Calculated properties

hexagonal CuZr2N3 (P63/mcm, #193) | r²SCAN | average volume per atom 12.5 Å³ per atom